{"formula": "LaZnGa3", "sg": "I-4m2, no. 119", "xc": "PBEsol", "remark": "doubtful: it relaxed to a cell whose proportions differ from the given one's by over 8%", "DOS near E_F (about ±0.4 eV) [states/eV per atom]": 0.302}
{"formula": "VMoB2", "sg": "Pmc21, no. 26", "xc": "r2SCAN", "mass density [g/cm³]": 7.229, "mean NN distance [Å]": 2.042, "a-axis lattice constant [Å]": 3.034, "b-axis lattice constant [Å]": 4.418, "c-axis lattice parameter [Å]": 5.775, "V–neighbour distance averaged over the 7 closest atoms [Å]": 2.290}
{"formula": "MgSn4Te5", "sg": "C2/m, no. 12", "case": "substitutional bismuth impurity at the tin site (site 2 of 2), 1/12 substitution", "xc": "N12", "remark": "doubtful: it includes the strain energy of another functional's geometry", "energy of substitution [eV]": 0.63}
{"formula": "Zr2ZnN", "sg": "Cmcm, no. 63", "xc": "PET-MAD-S 1.6 (machine-learned potential)", "remark": "without LO-TO splitting", "top zone-centre optical mode [1/cm]": 535}
{"formula": "Ti6WAl5", "sg": "Cmmm", "xc": "r2SCAN", "cell volume per atom [Å3/atom]": 16.1}
{"formula": "HfSi2", "sg": "P6222, no. 180", "case": "(0001) face, film 11.3 angstroms in thickness", "xc": "r2SCAN", "remark": "doubtful", "DOS near E_F (about ±0.2 eV) [states/eV per atom]": 0.372}
{"formula": "InAlTe3", "sg": "Cc", "case": "(010) surface, 12.9 Å film", "xc": "r2SCAN", "ionisation energy [eV]": 5.24}
{"formula": "AlSnS2", "sg": "R-3m, no. 166", "case": "neutral aluminum vacancy, pure-element reservoirs, 28-atom supercell", "xc": "PBEsol", "formation energy E_f [eV]": 3.43}